First-principles data

With HSE06, we obtain for Sc4RuCo [I422] a mean atomic volume of 19.2 Å³ per atom.
Calculations on rock-salt MnO with HSE06 (remark: not the ground state) yield a largest on-site spin moment of 4.584 μ_B. Experimentally, MnO (Fm-3m) has an ordered moment of 4.58 μB (for Mn).